Relaxed structures from a DFT study of an O vacancy near the interface of Hf0.5Zr0.5O2/SiO2 on Si(001)

They can include metastable forms and reference structures, such as a clean host or a free molecule. Learned potentials proposed many of the starting structures, and made any amorphous part.

A periodic cell (H4Hf17O129Si122Zr16, charge +1, net moment 1 μB), relaxed in HSE06:
288
Lattice="10.8885 0 0 0 10.8885 0 1.0861 -0.355 38.0228" pbc="T T T"
O 2.858 2.715 0.14
O 8.326 8.103 0.203
Si 4.033 3.839 0.297
Si 9.465 9.258 0.279
Si 1.6 1.718 0.424
Si 2.009 7.049 0.391
Si 4.106 9.383 0.434
Si 7.208 6.966 0.51
Si 7.511 1.792 0.589
Si 9.177 3.566 0.626
Si 2.83 0.046 1.628
Si 0.245 8.142 1.557
Si 8.484 0.009 1.723
Si 5.672 2.773 1.667
Si 3.03 5.453 1.724
Si 8.311 5.379 1.811
Si 5.636 8.187 1.751
Si 0.106 2.754 1.856
Si 4.271 1.373 2.989
Si 9.787 6.789 3.008
Si 1.531 9.527 3.01
Si 1.561 4.151 3.074
Si 4.346 6.794 3.134
Si 7.035 9.565 3.056
Si 9.786 1.287 3.197
Si 6.926 4.099 3.167
Si 5.631 0.022 4.39
Si 2.929 2.736 4.383
Si 8.352 2.701 4.441
Si 0.217 5.484 4.445
Si 2.916 8.183 4.389
Si 8.406 8.161 4.375
Si 5.646 5.462 4.542
Si 0.258 10.832 4.501
Si 1.607 1.37 5.793
Si 6.982 1.36 5.785
Si 4.251 4.078 5.808
Si 9.734 4.087 5.777
Si 1.57 6.842 5.785
Si 7.059 6.833 5.809
Si 4.286 9.539 5.767
Si 9.735 9.494 5.801
Si 8.363 -0.004 7.115
Si 0.214 2.727 7.134
Si 5.637 2.727 7.14
Si 2.911 5.471 7.137
Si 5.663 8.189 7.14
Si 2.953 0.016 7.161
Si 8.395 5.447 7.165
Si 0.207 8.157 7.165
Si 4.314 1.379 8.527
Si 9.717 1.36 8.477
Si 1.562 4.114 8.492
Si 7 4.081 8.498
Si 4.294 6.81 8.493
Si 9.745 6.807 8.539
Si 1.571 9.529 8.5
Si 7.028 9.547 8.505
Si 11.057 -0.02 9.829
Si 2.953 2.785 9.839
Si 5.695 0.026 9.869
Si 8.348 2.706 9.851
Si 5.649 5.446 9.858
Si 11.101 5.443 9.885
Si 2.952 8.183 9.857
Si 8.37 8.18 9.877
Si 1.558 1.382 11.078
Si 9.687 4.084 11.192
Si 1.585 6.824 11.217
Si 6.988 6.819 11.216
Si 4.353 9.54 11.199
Si 7.028 1.359 11.288
Si 4.317 4.108 11.27
Si 9.707 9.542 11.268
Si 2.967 0.091 12.404
Si 11.055 2.657 12.44
Si 2.967 5.52 12.601
Si 8.343 5.467 12.562
Si 5.682 8.185 12.625
Si 11.111 8.178 12.576
Si 8.332 -0.034 12.7
Si 5.677 2.732 12.653
Si 1.529 4.048 13.707
Si 1.668 9.61 13.749
Si 4.28 1.319 13.931
Si 9.778 1.331 13.945
Si 9.73 6.819 13.925
Si 7.019 4.128 14.012
Si 4.257 6.926 14.041
Si 7.004 9.48 14.149
Si 2.62 2.524 15.061
Si 10.934 5.189 15.066
Si 0.563 0.191 15.165
Si 8.723 2.99 15.198
Si 3.288 8.781 15.214
Si 5.099 10.403 15.229
Si 5.861 5.771 15.291
Si 8.239 7.845 15.455
O 1.567 1.399 15.605
O 9.841 4.1 15.686
O 7.059 6.768 15.779
H 0.822 5.811 16.162
O 3.026 3.338 16.414
H 5.375 -0.062 16.633
O 8.16 2.261 16.554
O 11.223 10.269 16.581
O 5.119 5.378 16.693
O 2.513 8.671 16.695
O 8.923 8.097 16.946
Si 1.309 9.379 17.535
Si 2.587 3.394 17.959
O 6.505 3.625 18.017
O 10.05 5.945 18.048
Si 7.875 2.77 18.052
O 1.079 4.01 18.14
Si 5.295 4.687 18.121
Si 9.804 7.54 18.189
O 11.242 8.271 18.231
O 2.664 1.917 18.588
O 9.246 3.504 18.57
O 3.824 4.216 18.636
Si 10.521 4.532 18.689
O 1.985 10.266 18.718
O 7.478 1.544 19.007
O 5.836 5.68 19.294
Si 2.068 0.771 19.53
O 9.028 7.803 19.629
O 11.45 1.262 19.915
O 6.638 10.125 20.009
Si 7.526 0.582 20.281
O 10.719 4.778 20.283
O 9.114 0.263 20.491
Si 6.291 5.266 20.782
O 2.931 0.63 20.892
O 7.738 4.57 20.996
Si 10.387 1.037 21.075
Si 9.194 8.018 21.221
Hf 5.97 8.837 21.313
O 5.244 4.211 21.457
O 6.334 6.703 21.534
O 7.075 1.243 21.679
O 3.203 5.792 21.743
O 10.35 8.964 21.668
Zr 9.543 4.444 21.753
O 10.026 2.438 21.903
O 4.126 8.266 21.915
O 7.84 8.587 22.035
O 9.302 6.589 22.057
Si 3.873 4.414 22.247
O 2.826 3.197 22.265
O 1.523 7.697 22.259
O 11.035 0.315 22.376
Si 3.006 7.229 22.439
O 5.41 10.288 22.624
Hf 3.155 1.04 22.798
Zr 0.676 9.265 23.191
O 2.591 9.989 23.327
Zr 7.586 6.708 23.356
Hf 6.595 0.872 23.564
O 4.896 1.94 23.62
O 1.614 1.807 23.791
O 3.892 4.632 23.897
O 8.968 4.854 23.884
O 6.546 5.062 23.888
Hf 10.453 1.592 23.972
O 8.424 2.01 24.033
O 3.364 7.255 24.1
O 5.887 7.641 24.102
Zr 4.448 9.231 24.19
Hf 1.938 3.786 24.274
O 10.625 -0.211 24.79
Zr 10.387 6.061 24.838
O 11.432 7.877 24.759
O 8.705 7.441 24.863
O 6.264 10.182 24.944
O 3.74 0.326 25.141
Zr 7.539 3.626 25.079
Hf 5.07 5.945 25.056
O 11.034 3.137 25.288
O 1.414 5.525 25.288
O 6.604 1.709 25.569
Zr 4.588 2.184 25.792
O 2.742 3.036 25.944
O 5.612 4.032 25.965
Hf 2.164 7.345 26.046
O 3.712 8.776 26.099
O 6.699 6.288 26.404
O 3.741 6.03 26.54
O 8.644 9.756 26.6
O 9.816 5.986 26.674
Zr 6.847 -0.25 26.826
Hf 10.551 10.464 26.84
O 1.487 0.797 26.908
Hf 8.294 7.599 26.894
O 1.284 9.14 26.937
O 8.012 3.766 26.965
Zr 3.034 10.474 26.996
O 9.959 1.496 27.109
Hf 0.929 2.719 27.245
O 4.747 0.878 27.401
O 6.548 8.804 27.636
Zr 6.508 4.924 27.964
O 1.889 6.87 28.07
O 9.962 7.904 28.125
O 7.296 1.149 28.234
O 10.401 3.931 28.273
O 2.261 3.766 28.374
Hf 8.886 2.511 28.474
O 4.931 3.65 28.493
Zr 3.357 5.483 28.558
O 8.033 6.18 28.609
Hf 9.965 5.86 28.875
O 5.206 6.404 28.902
O 10.626 10.336 28.921
O 2.783 9.706 28.962
Zr 11.715 8.517 29.057
Zr 5.625 1.884 29.284
O 0.925 1.872 29.412
O 7.315 3.474 29.479
Hf 5.778 8.335 29.479
O 5.424 10.469 29.706
O 3.747 1.506 29.947
O 11.106 6.928 30.194
O 9.274 1.88 30.343
Hf 2.364 2.966 30.282
O 2.905 5.09 30.43
O 7.383 8.201 30.462
Hf 3.63 10.37 30.605
Zr 10.896 0.486 30.665
O 9.565 4.68 30.818
O 4.432 8.485 30.978
O 0.889 9.361 30.963
O 5.855 2.512 31.325
Zr 7.931 3.256 31.507
O 1.973 0.859 31.664
O 1.064 3.688 31.722
Si 10.596 4.507 32.045
Si 7.733 8.409 32.026
O 3.515 3.38 32.13
O 7.086 4.948 32.169
Hf 11.183 7.87 32.249
O 2.421 7.215 32.34
O 9.195 7.849 32.261
O 9.894 0.122 32.363
O 7.495 9.958 32.388
Si 4.837 2.6 32.6
Zr 2.534 5.187 32.566
O 7.819 1.707 32.7
O 11.252 5.818 32.7
O 3.216 9.844 32.761
O 4.268 1.112 32.943
O 6.531 7.605 32.855
Si 8.423 0.252 33.018
O 4.755 5.969 33.043
Si 2.754 0.48 33.068
O 9.781 3.603 33.15
Hf 4.076 7.962 33.059
Si 6.401 5.957 33.198
O 5.434 3.311 33.932
O 11.188 8.726 34.022
O 1.931 0.787 34.38
O 2.458 5.236 34.505
O 8.264 0.075 34.632
O 7.207 5.844 34.602
Si 9.999 3.44 34.821
O 3.427 7.641 34.9
O 11.524 2.883 35.151
O 8.803 2.505 35.318
O 9.272 7.462 35.328
O 3.493 2.529 35.4
O 9.645 4.91 35.367
Si 1.965 1.947 35.532
Si 5.117 2.791 35.469
Si 2.458 6.484 35.543
Si 10.758 8.148 35.463
O 6.212 1.574 35.592
Si 8.501 6.061 35.578
Si 7.822 1.25 35.654
O 11.837 6.997 35.803
O 5.441 3.793 36.708
O 10.812 9.223 36.7
O 1.882 1.254 36.987
O 2.88 5.915 36.995
O 7.88 5.997 37.069
O 8.166 0.808 37.151
H 5.836 9.599 37.243
H 10.725 3.62 37.306
O 4.107 7.898 37.978

A periodic cell (H4Hf17O129Si122Zr16), relaxed in HSE06:
288
Lattice="10.8885 0 0 0 10.8885 0 1.0861 -0.355 38.0228" pbc="T T T"
O 2.866 2.712 0.166
O 8.333 8.102 0.223
Si 4.04 3.839 0.297
Si 9.473 9.258 0.271
Si 1.604 1.717 0.427
Si 2.018 7.047 0.379
Si 4.118 9.384 0.44
Si 7.213 6.964 0.508
Si 7.517 1.79 0.582
Si 9.186 3.564 0.629
Si 2.838 0.044 1.632
Si 0.255 8.14 1.551
Si 8.493 0.008 1.72
Si 5.683 2.772 1.668
Si 3.036 5.453 1.722
Si 8.318 5.376 1.812
Si 5.646 8.185 1.757
Si 0.113 2.75 1.863
Si 4.283 1.37 2.991
Si 9.799 6.786 3.005
Si 1.541 9.521 3.01
Si 1.573 4.148 3.076
Si 4.353 6.79 3.135
Si 7.048 9.563 3.057
Si 9.794 1.281 3.2
Si 6.936 4.094 3.171
Si 5.643 0.017 4.392
Si 2.94 2.732 4.385
Si 8.362 2.695 4.445
Si 0.227 5.48 4.446
Si 2.926 8.178 4.393
Si 8.419 8.157 4.377
Si 5.655 5.457 4.545
Si 0.268 10.826 4.503
Si 1.619 1.363 5.795
Si 6.995 1.353 5.79
Si 4.263 4.071 5.812
Si 9.747 4.081 5.78
Si 1.582 6.835 5.789
Si 7.072 6.827 5.811
Si 4.299 9.532 5.77
Si 9.748 9.487 5.805
Si 8.376 -0.013 7.121
Si 0.228 2.719 7.138
Si 5.651 2.72 7.145
Si 2.924 5.463 7.143
Si 5.677 8.182 7.144
Si 2.966 0.008 7.164
Si 8.408 5.439 7.168
Si 0.221 8.148 7.17
Si 4.33 1.369 8.531
Si 9.732 1.352 8.483
Si 1.576 4.105 8.499
Si 7.015 4.072 8.504
Si 4.31 6.8 8.499
Si 9.76 6.796 8.544
Si 1.587 9.519 8.504
Si 7.043 9.536 8.512
Si 11.073 -0.031 9.833
Si 2.971 2.775 9.843
Si 5.71 0.015 9.876
Si 8.363 2.698 9.859
Si 5.665 5.436 9.866
Si 11.114 5.432 9.892
Si 2.968 8.173 9.864
Si 8.384 8.166 9.884
Si 1.578 1.369 11.078
Si 9.7 4.074 11.204
Si 1.603 6.812 11.223
Si 7.006 6.804 11.23
Si 4.372 9.526 11.207
Si 7.044 1.349 11.295
Si 4.335 4.096 11.278
Si 9.724 9.527 11.272
Si 2.985 0.078 12.408
Si 11.077 2.643 12.437
Si 2.986 5.509 12.609
Si 8.356 5.45 12.585
Si 5.702 8.171 12.639
Si 11.127 8.164 12.583
Si 8.348 -0.05 12.702
Si 5.696 2.721 12.665
Si 1.549 4.032 13.708
Si 1.69 9.596 13.75
Si 4.296 1.304 13.937
Si 9.804 1.312 13.935
Si 9.751 6.807 13.939
Si 7.033 4.109 14.042
Si 4.277 6.909 14.055
Si 7.027 9.466 14.162
Si 2.639 2.512 15.07
Si 10.957 5.17 15.07
Si 0.582 0.173 15.167
Si 8.751 2.955 15.202
Si 3.304 8.767 15.221
Si 5.118 10.389 15.235
Si 5.873 5.758 15.325
Si 8.266 7.834 15.48
O 1.583 1.385 15.599
O 9.864 4.075 15.67
O 7.082 6.758 15.772
H 0.855 5.788 16.159
O 3.047 3.331 16.413
O 8.227 2.189 16.547
H 5.393 -0.07 16.636
O 11.236 10.245 16.573
O 5.138 5.406 16.735
O 2.525 8.655 16.692
O 8.937 8.078 16.97
Si 1.321 9.362 17.543
O 6.512 3.56 17.887
Si 7.893 2.729 18.033
Si 2.605 3.381 17.966
O 10.076 5.915 18.014
O 1.093 3.99 18.125
Si 5.34 4.641 18.133
Si 9.826 7.503 18.212
O 11.26 8.247 18.226
O 9.244 3.495 18.546
O 2.673 1.896 18.571
O 3.857 4.19 18.636
Si 10.531 4.509 18.692
O 1.998 10.257 18.708
O 7.465 1.532 19.004
O 5.963 5.554 19.316
Si 2.072 0.762 19.532
O 9.072 7.728 19.656
O 11.447 1.246 19.889
O 6.644 10.104 20.003
Si 7.525 0.564 20.282
O 10.743 4.768 20.266
O 9.116 0.25 20.459
O 2.93 0.629 20.887
Si 6.334 5.231 20.857
Si 10.382 1.026 21.057
O 7.787 4.658 21.239
Si 9.243 7.994 21.251
Hf 5.982 8.828 21.335
O 5.237 4.186 21.468
O 6.27 6.708 21.529
O 10.369 9.008 21.617
O 7.078 1.229 21.674
O 3.228 5.808 21.717
O 9.997 2.422 21.863
Zr 9.726 4.454 21.868
O 4.12 8.291 21.919
O 7.861 8.535 22.017
O 2.798 3.21 22.22
Si 3.857 4.414 22.243
O 9.42 6.615 22.15
O 1.528 7.723 22.215
O 11.043 0.331 22.363
Si 3.003 7.238 22.421
O 5.429 10.285 22.623
Hf 3.121 1.073 22.803
Zr 0.681 9.284 23.167
Zr 7.575 6.632 23.318
O 2.585 10.007 23.314
Hf 6.568 0.893 23.567
O 4.864 1.958 23.596
O 1.586 1.841 23.778
O 3.826 4.639 23.893
O 8.846 4.89 23.948
O 6.447 5.04 23.878
Hf 10.424 1.623 23.958
O 8.395 2.03 24.028
O 3.336 7.256 24.087
O 5.868 7.634 24.08
Hf 1.831 3.842 24.212
Zr 4.44 9.228 24.172
Zr 10.39 6.077 24.73
O 11.429 7.906 24.721
O 10.612 -0.185 24.781
O 8.658 7.458 24.813
O 6.235 10.196 24.939
Hf 5.027 5.962 25.041
O 3.708 0.352 25.129
Zr 7.494 3.652 25.073
O 10.996 3.092 25.329
O 1.376 5.538 25.342
O 6.556 1.726 25.558
Zr 4.52 2.228 25.774
O 2.685 3.054 25.943
O 5.566 4.053 25.991
Hf 2.124 7.351 26.041
O 3.688 8.789 26.077
O 6.672 6.299 26.389
O 9.787 6.02 26.625
O 3.717 6.061 26.55
O 8.618 9.77 26.571
Zr 6.83 -0.23 26.809
Hf 8.289 7.594 26.824
Hf 10.527 10.465 26.822
O 1.462 0.796 26.921
O 1.265 9.148 26.929
O 7.971 3.774 26.972
Zr 3.021 10.49 26.973
O 9.932 1.484 27.134
Hf 0.918 2.726 27.217
O 4.698 0.925 27.4
O 6.516 8.832 27.622
Zr 6.482 4.945 27.954
O 1.846 6.873 28.075
O 9.951 7.935 28.086
O 7.262 1.166 28.229
O 10.381 3.941 28.258
O 2.234 3.787 28.385
Hf 8.863 2.532 28.456
O 4.897 3.685 28.524
Zr 3.332 5.499 28.548
O 8.023 6.186 28.59
Hf 9.958 5.888 28.796
O 5.184 6.43 28.901
O 2.768 9.707 28.948
O 10.609 10.346 28.922
Zr 11.694 8.533 29.041
Zr 5.596 1.904 29.267
O 0.911 1.883 29.437
O 7.284 3.481 29.482
Hf 5.766 8.355 29.458
O 5.394 10.482 29.7
O 3.727 1.515 29.964
O 11.055 6.955 30.184
O 9.245 1.883 30.336
Hf 2.353 2.982 30.275
O 2.885 5.118 30.437
O 7.368 8.222 30.457
Zr 10.876 0.5 30.649
Hf 3.6 10.374 30.59
O 9.545 4.664 30.826
O 4.421 8.496 30.978
O 0.892 9.374 30.958
O 5.843 2.512 31.331
Zr 7.916 3.262 31.485
O 1.961 0.863 31.68
O 1.059 3.699 31.73
Si 10.583 4.51 32.041
Si 7.715 8.432 32.017
O 3.509 3.399 32.133
O 7.081 4.956 32.177
Hf 11.163 7.877 32.217
O 2.405 7.229 32.338
O 9.176 7.878 32.272
O 9.883 0.128 32.365
O 7.471 9.98 32.389
Zr 2.516 5.2 32.547
Si 4.826 2.614 32.6
O 7.817 1.73 32.717
O 11.235 5.829 32.69
O 3.219 9.857 32.772
O 6.521 7.621 32.855
Si 8.412 0.268 33.011
O 4.254 1.138 32.981
O 4.75 5.981 33.047
Hf 4.067 7.973 33.037
Si 2.748 0.489 33.072
O 9.793 3.608 33.169
Si 6.394 5.972 33.194
O 5.425 3.325 33.939
O 11.19 8.718 34.016
O 1.929 0.791 34.395
O 2.446 5.244 34.501
O 8.261 0.083 34.631
O 7.202 5.861 34.605
Si 10.003 3.447 34.825
O 3.426 7.654 34.899
O 11.524 2.89 35.18
O 8.812 2.511 35.343
O 9.274 7.467 35.344
O 3.492 2.538 35.43
O 9.642 4.914 35.386
Si 1.966 1.951 35.538
Si 5.116 2.8 35.467
Si 2.461 6.493 35.528
Si 10.764 8.149 35.453
Si 7.824 1.257 35.649
O 6.214 1.587 35.605
Si 8.498 6.067 35.574
O 11.843 7.007 35.825
O 5.442 3.797 36.717
O 10.81 9.226 36.699
O 1.885 1.255 36.999
O 2.892 5.92 36.987
O 7.878 6.004 37.072
O 8.163 0.805 37.152
H 10.748 3.628 37.319
H 5.853 9.602 37.254
O 4.12 7.899 37.99
